Calculated properties

Ca at the Σ3 (112)[1-10] symmetric tilt grain boundary in bcc Mo, most stable site, one solute atom per 0.73 nm² | r²SCAN | distance between the calcium solute and its closest molybdenum neighbor: 2.74 Å | QTAIM charge of the Ca solute: 1.07 e | Voronoi volume of the Ca solute: 17.4 Å³